With SevenNet-l3i5 (machine-learned potential), we obtain for Ba2CuO2F2 (I4/mmm) (at 2 GPa) a volume of 16 Å^3/atom.

Calculations on GdCuO₃ (R-3c) with r2SCAN+SOC (remark: doubtful) yield a highest spin moment of any atom of 6.739 Bohr magnetons and a magnitude of the largest atomic orbital magnetic moment of 0.049 Bohr magnetons.

Calculations on ScCoZn (Imma) (biaxially strained by -2% in the (100) plane) with DFT-PBEsol yield a density of states within about 0.2 eV of the Fermi energy of 0.760 states/eV per atom, an E_strained − E_unstrained of 8.258 meV/atom and a direction-averaged in-plane stress σ_ip (positive for tension) of -4.646 GPa.

Calculations on V₄CdO₁₀ (Amm2) (uniaxial [001] strain of +1.5%, laterally clamped) with DFT-HSE06 yield a magnetization M of 0.1 μB per atom.

Calculations on Ca₃Au₂Zn₂Sb₄ (P-3m1) (biaxially strained by +2.4% in the (0001) plane) with DFT (LDA) yield a density of states within about 0.4 eV of the Fermi energy of 0.141 states/eV per atom.

Calculations on Al₂CS (P-4m2) with DFT-PBEsol yield a directional harmonic mean hole mass ⟨1/m_h*⟩⁻¹ of 0.453 m_0, a Hill shear modulus of 66.35 GPa, a Young's modulus E in the Hill approximation of 167.6 GPa, a c11 of 245.3 GPa and a c12 of 26.31 GPa.

With DFT-HSE06, we obtain for Ca₂OsBiO₆ (R-3) (biaxially strained by -2% in the (0001) plane) a calculated electronic band gap of 1.7 eV.

Calculations on AuTaH₆ (R-3m) with DFT-r2SCAN yield a mass per unit volume of 11.43 g/cm³, a mean nearest-neighbour (NN) spacing of 1.756 Å, a unit-cell edge length a of 3.708 Å, a lattice constant c of 14.05 Å and a H-site bond distance averaged over the first neighbor shell of 1.687 Å.

Calculations on BaAg₂CuF₈ (I-4) (10 GPa) with DFT-r2SCAN yield a magnetization M of 0.1 μB per atom.

Calculations on CaK₂Se₂ (P-3m1) (biaxially strained by +1.6% in the (10-10) plane) with DFT-PBEsol yield a volume of 31 Å^3/atom.

Calculations on LiNa₂VSe₄ (I-42m) with N12-SX yield a calculated electronic band gap of 1.8 eV.

With DFT-PBEsol, we obtain for Ti2PdNiSi4 (Pm) (-1.2% uniaxial strain along [010]) a density of states within about 0.2 eV of the Fermi energy of 0.399 states/eV per atom, an E_strained − E_unstrained of 1.070 meV/atom and a uniaxial tensile stress (negative in compression) of -2.043 GPa.

Calculations on C8H6Se2 (P21/c) with r2SCAN+D3(BJ)-ATM yield a heat of formation of 0.1 eV atom⁻¹.

With DFT-HSE06, we obtain for Y₂MoO₆ (Ccce) a calculated direct band gap of 3.729 eV.

Calculations on VP (I41md) with optB86b-vdW yield a c44 of 121.2 GPa, a polycrystalline Poisson's ratio ν (Hill average) of 0.240, a polycrystalline longitudinal sound velocity of 8.079 km s⁻¹, a polycrystalline transverse sound velocity of 4.727 km s⁻¹ and a θ_D^el of 660.8 K.

Calculations on C₂₀H₁₀N₄S₂ (P-1) with rVV10 yield a directional harmonic mean hole mass ⟨1/m_h*⟩⁻¹ of 5.831 m_0.

Calculations on Hf₂Ti₂IrCu (P4/mmm) with r2SCAN+SOC yield a volume of 17 Å^3/atom.

With DFT (LDA), we obtain for alpha-caesium perrhenate (4 GPa) a calculated electronic band gap of 4.3 eV.

With PET-OMat-S (machine-learned potential), we obtain for Al₅Cd (Pmma) a volume of 18 Å^3/atom.

Calculations on CaCu2Al (R-3m) with vdW-DF3-opt2 yield a volume of 19 Å^3/atom.

With DFT-r2SCAN, we obtain for Cd₅Zn₂Se₇ (R3m) (biaxially strained by +0.5% in the (0001) plane) a directional harmonic mean hole mass ⟨1/m_h*⟩⁻¹ of 0.277 m_0, an E_strained − E_unstrained of 0.273 meV/atom and a direction-averaged in-plane stress σ_ip (positive for tension) of 0.455 GPa.

Calculations on cobalt monogermanide (F-43m) with DFT-HSE06 (remark: doubtful: it includes the strain energy of another functional's geometry) yield a heat of formation of 0.9 eV atom⁻¹.

Calculations on Hf₄Ru₃Co (Pmmm) (biaxially strained by +1% in the (001) plane) with PET-OMat-S (machine-learned potential) yield an E_strained − E_unstrained of 3.161 meV/atom and a direction-averaged in-plane stress σ_ip (positive for tension) of 2.964 GPa.

With SOGGA, we obtain for Pb₂Zn₃Se₃Te₂ (R3m) (1 GPa) an electron band mass of 0.58 m_0.